Simulation summary

- hcp Ru(0001) under a thin melt-quenched TiN layer, layer of 43 atoms per nm², mean of 2 samples, 101 Å² surface cell: r2SCAN meta-GGA (remark: a learned potential made the layer) mean Ru-N nearest-neighbour distance for bonds between added atoms and the substrate 2.17 angstrom, mean Ru-Ti nearest-neighbour distance for bonds between added atoms and the substrate 2.90 angstrom
- Ru(10-11) surface of hcp Ru with one chemisorbed N atom per cell, termination whose next layer down is at a depth of 0.34 Å, surface supercell area 105 Å²: r2SCAN meta-GGA mean Ru-N nearest-neighbour distance for bonds between added atoms and the substrate 2.05 angstrom
- hcp Ru(0001) surface covered by a thin Si3N4 layer quenched from the melt, areal atomic density of layer 48 nm⁻², 2 samples averaged, 101 Å² periodic surface cell: r2SCAN meta-GGA (remark: a learned potential made the layer) mean Ru-N nearest-neighbour distance for bonds between added atoms and the substrate 2.06 angstrom, mean Ru-Si nearest-neighbour distance for bonds between added atoms and the substrate 2.66 angstrom